First-principles data

| Formula | Case | Theory | Remark | DOS at the Fermi level in cation layer 13 [per eV per cation] | DOS at the Fermi level in cation layer 14 [per eV per cation] | DOS at the Fermi level in cation layer 15 [per eV per cation] | DOS at the Fermi level in cation layer 16 [per eV per cation] | DOS at the Fermi level in cation layer 17 [per eV per cation] |
|---|---|---|---|---|---|---|---|---|
| tetragonal (P4mm) PbTiO3(001) sandwiched between short-circuited Pt(001) electrodes | 17 cation monolayers, TiO2 terminal planes, fcc Pt electrodes at the film's in-plane lattice, atomically sharp monodomain model, top-interface terminating cations all swapped for Al, P↑ (toward the top interface), planes indexed from the bottom | r2SCAN+rVV10 | not checked against measurements | 0.0089 | 0.0017 | 0.19 | 0.032 | 0.0019 |
| short-circuited asymmetric capacitor of tetragonal PbTiO3 (001) (P4mm) on SrRuO3(001) with SrO termination, topped by Pt(001) | 17 cation planes terminated by TiO2, cubic perovskite SrRuO3 and fcc Pt electrodes strained to the film, abrupt, single domain, P pointing away from the top electrode, planes numbered from the top electrode | r2SCAN+rVV10 | not checked against measurements | 0.20 | 0.0037 | 0.43 | 0.0050 | 0.31 |